Simulation summary

[DFT (r2SCAN)] orthorhombic PtY₂Ca (space group Cmcm, #63): 3d-projected local density of states at the Fermi level per eV per calcium atom = 0.47, 4d-projected local density of states at the Fermi level per eV per yttrium atom = 1.19, 5d-projected local density of states at the Fermi level per eV per platinum atom = 0.11